According to r²SCAN, Ta4W3Fe in Pmmm, No. 47 has a distance between the nearest tantalum and iron atoms of 2.70 Å and a distance between the nearest tantalum and tungsten atoms of 2.73 Å.
At the r²SCAN level, K4CaSi3O9 in Ama2 shows a distance between the nearest silicon and oxygen atoms of 1.60 Å, a distance between the nearest calcium and oxygen atoms of 2.28 Å and a distance between the nearest potassium and oxygen atoms of 2.52 Å.
According to r²SCAN, Ba2PdInO6 in Fm-3m, No. 225 has a distance between the nearest palladium and oxygen atoms of 1.99 Å, a distance between the nearest indium and oxygen atoms of 2.13 Å and a distance between the nearest barium and oxygen atoms of 2.91 Å.
According to r2SCAN+U, Ti3NbO8 in Cmc21, No. 36 has a distance between the nearest niobium and oxygen atoms of 1.89 Å and a distance between the nearest titanium and oxygen atoms of 1.92 Å.
According to r2SCAN+rVV10, Ba2GdInS5 in Cmc21, No. 36 has a distance between the nearest indium and sulfur atoms of 2.40 Å, a distance between the nearest gadolinium and sulfur atoms of 2.66 Å and a distance between the nearest barium and sulfur atoms of 3.14 Å.
At the r2SCAN+rVV10 level, MgAu4Bi5 in C2/m, No. 12 shows a distance between the nearest magnesium and gold atoms of 2.76 Å and a distance between the nearest gold and bismuth atoms of 2.77 Å.
According to r²SCAN, LaNiCu in C2/m, No. 12 has a distance between the nearest nickel and copper atoms of 2.47 Å and a distance between the nearest lanthanum and nickel atoms of 2.87 Å.
At the r²SCAN level, CaCuIn4 in Cmcm shows a distance between the nearest copper and indium atoms of 2.65 Å, a nearest-neighbour spacing d(In–In) of 3.00 Å and a distance between the nearest calcium and indium atoms of 3.22 Å.
According to r2SCAN+rVV10, cadmium diarsenide (CdAs2) in Pna21, No. 33 has a nearest-neighbour spacing d(As–As) of 2.40 Å and a distance between the nearest cadmium and arsenic atoms of 2.63 Å.
According to r2SCAN+rVV10, TbInSnCl6 in P312, No. 149 has a distance between the nearest terbium and chlorine atoms of 2.66 Å, a distance between the nearest tin and chlorine atoms of 2.83 Å and a distance between the nearest indium and chlorine atoms of 3.14 Å.
According to r²SCAN, Ag6Au5Bi in Cmmm, No. 65 has a nearest-neighbour spacing d(Au–Au) of 2.82 Å, a distance between the nearest silver and gold atoms of 2.87 Å, a nearest-neighbour spacing d(Ag–Ag) of 2.88 Å and a distance between the nearest gold and bismuth atoms of 3.00 Å.
At the r2SCAN+U level, La2PuO6 in Immm, No. 71 shows a distance between the nearest plutonium and oxygen atoms of 2.12 Å and a distance between the nearest lanthanum and oxygen atoms of 2.41 Å.
At the r²SCAN level, Zr4Al in I4/m, No. 87 shows a nearest-neighbour spacing d(Zr–Zr) of 3.01 Å and a distance between the nearest zirconium and aluminum atoms of 3.09 Å.
According to r²SCAN, Y3AgAu in Cmcm, No. 63 has a distance between the nearest yttrium and silver atoms of 3.08 Å and a distance between the nearest yttrium and gold atoms of 3.11 Å.
At the r²SCAN level, Zr3CTe in Cmcm shows a distance between the nearest zirconium and carbon atoms of 2.30 Å and a distance between the nearest zirconium and tellurium atoms of 2.93 Å.
According to r2SCAN+U+rVV10, MgNiF6 in R-3m has a distance between the nearest nickel and fluorine atoms of 1.78 Å and a distance between the nearest magnesium and fluorine atoms of 2.04 Å.
At the r²SCAN level, RhIrPt2 in P4/nmm, No. 129 shows a distance between the nearest rhodium and iridium atoms of 2.69 Å, a distance between the nearest iridium and platinum atoms of 2.71 Å and a nearest-neighbour spacing d(Pt–Pt) of 2.74 Å.
According to r2SCAN+U, K2RaMnV2O8 in P-3m1, No. 164 has a distance between the nearest vanadium and oxygen atoms of 1.68 Å, a distance between the nearest manganese and oxygen atoms of 2.17 Å, a distance between the nearest potassium and oxygen atoms of 2.62 Å and a distance between the nearest radium and oxygen atoms of 2.91 Å.
At the r²SCAN level, PtBiAs in P213, No. 198 shows a distance between the nearest platinum and arsenic atoms of 2.55 Å and a distance between the nearest bismuth and arsenic atoms of 2.73 Å.
At the r²SCAN level, LaY2In2 in P4/mbm, No. 127 shows a nearest-neighbour spacing d(In–In) of 3.08 Å, a distance between the nearest yttrium and indium atoms of 3.17 Å and a distance between the nearest lanthanum and indium atoms of 3.52 Å.
According to r²SCAN, Ba3Bi2(PO4)4 in C2/c, No. 15 has a distance between the nearest phosphorus and oxygen atoms of 1.50 Å, a distance between the nearest bismuth and oxygen atoms of 2.20 Å and a distance between the nearest barium and oxygen atoms of 2.70 Å.
According to r2SCAN+rVV10, CoN2Se2 in C2/m, No. 12 has a nearest-neighbour spacing d(N–N) of 1.09 Å and a distance between the nearest cobalt and selenium atoms of 2.36 Å.
At the r²SCAN level, Ca2MgAu4Al3 in P-4m2, No. 115 shows a distance between the nearest gold and aluminum atoms of 2.50 Å, a distance between the nearest magnesium and gold atoms of 2.66 Å and a distance between the nearest calcium and aluminum atoms of 3.36 Å.
At the r²SCAN level, aluminum tantalate (AlTaO4) in Pnc2, No. 30 shows a distance between the nearest aluminum and oxygen atoms of 1.86 Å and a distance between the nearest tantalum and oxygen atoms of 1.90 Å.
According to r²SCAN, Ba3SrCu in P21/m, No. 11 has a nearest-neighbour spacing d(Cu–Cu) of 2.58 Å, a distance between the nearest barium and copper atoms of 3.10 Å and a distance between the nearest barium and strontium atoms of 4.14 Å.
According to r²SCAN, HfNbCS in P-6m2 has a distance between the nearest hafnium and carbon atoms of 2.25 Å, a distance between the nearest niobium and carbon atoms of 2.25 Å, a distance between the nearest niobium and sulfur atoms of 2.60 Å and a distance between the nearest hafnium and sulfur atoms of 2.67 Å.
According to r2SCAN+U, Tl2NiFeF6 in I4/mmm, No. 139 has a distance between the nearest iron and fluorine atoms of 2.02 Å, a distance between the nearest nickel and fluorine atoms of 2.03 Å and a distance between the nearest thallium and fluorine atoms of 2.91 Å.
According to r²SCAN, AgZr2F11 in Ibam, No. 72 has a distance between the nearest silver and fluorine atoms of 1.92 Å and a distance between the nearest zirconium and fluorine atoms of 1.92 Å.
According to r²SCAN, Mg3Pd12Ag in P4/mmm, No. 123 has a distance between the nearest magnesium and palladium atoms of 2.77 Å, a nearest-neighbour spacing d(Pd–Pd) of 2.77 Å and a distance between the nearest palladium and silver atoms of 2.78 Å.
According to r²SCAN, Pd8Bi2Te in C2/m has a distance between the nearest palladium and tellurium atoms of 2.66 Å and a distance between the nearest palladium and bismuth atoms of 2.73 Å.
According to r2SCAN+rVV10, LaBiOTe2 in P4/nmm has a distance between the nearest lanthanum and oxygen atoms of 2.43 Å and a distance between the nearest bismuth and tellurium atoms of 2.85 Å.
At the r2SCAN+rVV10 level, NaCl-type samarium bismuthide shows a distance between the nearest samarium and bismuth atoms of 3.19 Å.